Calculated properties

Al(CH3CH(CH2)CH3)2(acac) adsorbed on Al-terminated RuAl(100), acac: acetylacetonate by rev-vdW-DF2 (remark: this method missed its lab check on binding energies) => harmonic free energy of adsorption at 10 Pa (200 °C) -1.27 eV, harmonic free energy of adsorption at 10 Pa (300 °C) -0.92 eV, harmonic free energy of adsorption at 10 Pa (400 °C) -0.57 eV
CO2 on Ir(211) by r2SCAN+rVV10//rev-vdW-DF2 (remark: the same calculation in rev-vdW-DF2 missed its lab check on binding energies) => harmonic free energy of adsorption at 10 Pa (200 °C) 0.31 eV, harmonic free energy of adsorption at 10 Pa (300 °C) 0.54 eV, harmonic free energy of adsorption at 10 Pa (400 °C) 0.76 eV
c-C(CH2CH3)CH2CH2CHCHCH/Ru(10-11) by r2SCAN+rVV10//rev-vdW-DF2 (remark: the same calculation in rev-vdW-DF2 missed its lab check on binding energies) => harmonic free energy of adsorption at 10 Pa (200 °C) -1.95 eV, harmonic free energy of adsorption at 10 Pa (300 °C) -1.65 eV, harmonic free energy of adsorption at 10 Pa (400 °C) -1.35 eV
PF3 on Co(0001) by r2SCAN+rVV10//rev-vdW-DF2 (remark: the same calculation in rev-vdW-DF2 missed its lab check on binding energies) => harmonic free energy of adsorption at 10 Pa (200 °C) -0.51 eV, harmonic free energy of adsorption at 10 Pa (300 °C) -0.26 eV, harmonic free energy of adsorption at 10 Pa (400 °C) -0.01 eV